Computed values

Calculations on gaseous NbF5 with PBE0-D3(BJ) yield a total dipole moment of 0.01 D, an ε$_{HOMO}$ of -12.27 eV, a computed frontier orbital energy gap of 8.92 eV, a zero-point energy, E$_{ZPE}$ of 29.9 kJ mol⁻¹ and a standard molar entropy S°_m(298 K) of 344 J/(mol K). Calculations on an isolated pair of neutral F and Mn atoms (lowest electronic state found, positive if the Mn end is positive) with scalar-relativistic r²SCAN yield a dipole moment function μ(R) at R = 0.9 Å of -3.74 D, a dipole moment function μ(R) at R = 1 Å of -1.98 D, a dipole moment function μ(R) at R = 1.1 Å of -1.40 D, a dipole moment function μ(R) at R = 1.2 Å of -0.73 D, a dipole moment function μ(R) at R = 1.3 Å of 0.07 D and a dipole moment function μ(R) at R = 1.4 Å of 0.72 D.